{"compound": "Rh", "space_group": "Fm-3m", "system": "random distribution of I on the Rh sublattice, N_defects/N_sites = 2.9/100", "method": "PBEsol", "typical nearest-neighbour I–I separation [Å]": 4.19, "typical interatomic distance from iodine to the closest rhodium atom [Å]": 2.67, "typical nearest-neighbour Rh–Rh separation [Å]": 2.65}
{"compound": "bare bixbyite Y2O3(111)", "system": "reaction Y* + 3 HCl(g) + 2 CH3CN(g) → Y vacancy holding 3 H + YCl3(CH3CN)2(g) at a top Y atom (originally bonded to 5 O), 1.94 nm² cell", "method": "r2SCAN+rVV10", "remark": "not checked against measurements", "net reaction energy per atom removed [eV]": -2.48}
{"compound": "amorphous ternary oxide containing indium and zinc in a mole ratio of 1 to 1", "system": "In atom (with a share of the trapped electrons; neighbours O at 2.10, 2.17, 2.24, 2.37 and 2.49 Å; nearest metal In at 3.07 Å; 1.82 Å from the defect) at an O vacancy with one H 2.2 Å away (charge -1; as H on metal; the missing O was bonded to 2 In and 1 Zn; the metals nearest to the vacant site are In at 1.6 Å, In at 1.8 Å, Zn at 2.3 Å, In at 3.2 Å and In at 3.3 Å)", "method": "HSE06 on r2SCAN geometries", "remark": "such values missed their lab check, which had only other elements; a learned potential made the glass; the structure isn't a minimum in HSE06; it may ionize in a larger cell; metals trap two of the electrons, and in HSE06 such forms are almost never as stable as charge +1", "¹¹⁵In C_Q [MHz]": -250, "asymmetry parameter of the nuclear quadrupole interaction": 0.78}
{"compound": "amorphous ternary oxide containing gallium and zinc in a mole ratio of 5 to 1", "system": "O atom (bonded to 2 Ga and 2 Zn; to 2 Ga and 1 Zn without the defect; 2.42 Å from the defect) at an O vacancy with one H 2.8 Å away (charge -1; as H on metal; the missing O was bonded to 3 Ga; the metals nearest to the vacant site are Ga at 1.5 Å, Ga at 1.6 Å, Ga at 2.3 Å, Ga at 2.9 Å and Ga at 3.1 Å)", "method": "HSE06 on r2SCAN geometries", "remark": "such values missed their lab check; a learned potential made the glass; metals trap two of the electrons", "nuclear quadrupole coupling constant C_Q of ¹⁷O [MHz]": 3.30}
{"compound": "Si", "system": "Bi–vacancy pair, charge -1, spin 1, about C3v symmetry, nucleus: Si with 3 Si at 2.34 Å and 1 Bi at 2.71 Å, 4.51 Å from the atom with the most spin, mean of 3 alike", "method": "DD-PBE0 on HSE06 geometries", "spin density integrated over the atom's Voronoi cell [electrons]": 0.050}
{"compound": "α-quartz SiO2", "space_group": "P3221", "system": "interstitial Ir, charge 0, spin 1/2, about C1 symmetry, nucleus: O with 2 Si at 1.61 to 1.62 Å, 3.37 Å from the atom with the most spin", "method": "HSE06", "isotropic part of the ¹⁷O hyperfine tensor [MHz]": -2.82, "¹⁷O anisotropic hfi parameter (A∥ − a)/2 [MHz]": -1.25, "CQ(¹⁷O) [MHz]": -5.49, "nuclear quadrupole coupling asymmetry η": 0.17, "spin density integrated over the atom's Voronoi cell [electrons]": 0.011, "p contribution to the site's PAW-sphere spin magnetisation [electrons]": 0.004}
{"compound": "alpha-Al2O3", "space_group": "R-3c", "system": "Zn dopant on an Al site neighboring a Ga dopant on an Al site, charge 0, spin 1/2, about C1 symmetry, nucleus: Al with 6 O at 1.85 to 1.96 Å, 1.92 Å from the atom with the most spin", "method": "HSE06", "remark": "HSE06, which gave the structure, may spread the hole too far; the isotropic part lacks core polarization", "principal ²⁷Al hyperfine coupling of smallest magnitude [MHz]": -12.8, "intermediate-magnitude principal component of A(²⁷Al) [MHz]": -15.2, "²⁷Al principal hyperfine constant Aii (largest in magnitude) [MHz]": -15.4}
{"compound": "Cu(dmap)2 adsorbed on Al-terminated θ-CuAl2(001)", "system": "dmap: 1-dimethylamino-2-propoxide", "method": "detailed balance with unit sticking on RPBE//rev-vdW-DF2", "remark": "the same calculation in rev-vdW-DF2 missed its lab check on binding energies; a bond is so stretched that an adsorbate may be little more than its pieces", "log₁₀ of the desorption rate coefficient in s⁻¹ at 200 °C": -7.6, "log₁₀ of the desorption rate coefficient in s⁻¹ at 300 °C": -2.9, "log₁₀ of the desorption rate coefficient in s⁻¹ at 400 °C": 0.4}